Calculated properties

| formula | symmetry | system | functional | remark | result |
|---|---|---|---|---|---|
| GeSi<sub>2</sub>N<sub>4</sub> | P2<sub>1</sub>/m | - | PET-OMat-S (machine-learned potential) | - | volume 11.3 Å³/atom |
| Ba<sub>2</sub>ZrTiS<sub>6</sub> | P-3m1 | biaxially strained by -2.4% in the (11-20) plane | rev-vdW-DF2 | - | energy relative to the unstrained cell 9.755 meV/atom; mean in-plane stress, positive in tension -2.619 GPa |
| BaMn<sub>2</sub>O<sub>3</sub> | Cmmm | - | PBE | - | energy of formation -1.78 eV/atom |
| Fe7W | Im-3m | - | MACE-MPA-0 (machine-learned potential) | - | energy of formation 0.05 eV/atom |
| antifluorite potassium selenide | - | - | PBEsol | - | calculated band gap 2.10 eV |
| BaSnO<sub>3</sub> (barium stannate) | Pm-3m | with the lattice vectors of SrSnO<sub>3</sub> | PBEsol | - | mean distance to the nearest neighbour 2.201 Å; mean distance from the Ba site to its 12 nearest neighbours 2.875 Å |
| BaPd2Bi2 | P4/mmm | - | rev-vdW-DF2 | - | volume 28.8 Å³/atom |
| Ga<sub>3</sub>AlN<sub>4</sub> | Pm | P = 5 GPa | PBEsol | - | volume 10.9 Å³/atom |
| Ga<sub>2</sub>AlAs<sub>3</sub> | P3m1 | - | PBEsol | doubtful | mean electronic relative permittivity 13.08; long-wavelength refractive index (mean over directions) 3.617 |
| Pt3NbS4Se4 | P3m1 | - | PBE+D3(BJ) | - | density 8.172 g/cm³; mean distance to the nearest neighbour 2.492 Å; lattice constant a 3.434 Å; lattice constant c 22.34 Å; mean distance from the Pt site to its 6 nearest neighbours 2.509 Å |
| GaTe (gallium telluride) | - | freestanding sheet, uniaxial strain of +2% in the sheet plane, transverse to the shortest primitive vector | PBEsol | - | electron affinity 3.56 eV |
| K<sub>2</sub>Na<sub>3</sub>Ag<sub>3</sub>Se<sub>4</sub> | Cm | biaxially strained by -2% in the (001) plane | PBE | - | energy relative to the unstrained cell 3.594 meV/atom; mean in-plane stress, positive in tension -0.963 GPa |
| FePdAgIn | F-43m | - | PBEsol | - | calculated band gap 0.00 eV |
| HfGeSi<sub>2</sub>O<sub>8</sub> | C2 | - | HSE06@PBE | - | calculated smallest direct gap 6.257 eV |
| PbHgS<sub>2</sub> | P3m1 | - | r2SCAN | - | density 6.413 g/cm³; mean distance to the nearest neighbour 2.636 Å; lattice constant a 4.213 Å; lattice constant c 7.950 Å; mean distance from the Hg site to its 4 nearest neighbours 2.578 Å |
| ZnSiO3 | Pnma | - | PBEsol | - | hole mass (harmonic mean over directions) 2.050 m_e |
| RuCoNiSi6 | P3m1 | +3% biaxial strain in the (0001) plane | PBEsol | - | volume 13.8 Å³/atom |
| HfMoSi | P3m1 | - | PET-OMAD-S (machine-learned potential) | without LO-TO splitting | top optical phonon 424 cm-1 |
| FeCoAgPb | F-43m | P = 12 GPa | r2SCAN | - | mean Fermi velocity 3.304 10⁵ m/s; largest spin moment on one atom 2.993 μB |
| TiGe | P63/mmc | - | LDA | - | density of states at the Fermi level 0.240 states/eV per atom; mean Fermi velocity 3.385 10⁵ m/s |
| Al<sub>4</sub>P<sub>3</sub>As | Amm2 | biaxially strained by -3.6% in the (001) plane | PBE | without LO-TO splitting | top optical phonon 444 cm-1 |
| AgLiCl<sub>2</sub> | R-3m | -1% strain applied along the [0001] axis | HSE06@PBE | - | calculated smallest direct gap 4.593 eV |
| IrCo2Si6 | P-3m1 | - | SevenNet-l3i5 (machine-learned potential) | - | energy of formation -0.50 eV/atom |
| Si<sub>8</sub>C<sub>7</sub>Ge | Pm | biaxially strained by +2% in the (100) plane | PBE | - | volume 11.9 Å³/atom |